Task: estimate the optPBE-vdW result for a (010) film of Co₃IrRu (thickness t ≈ 7 Å (ordered-cell indices), Rh substitution at the outermost Co sites).
Answer: net magnetic moment 0.29 μB/atom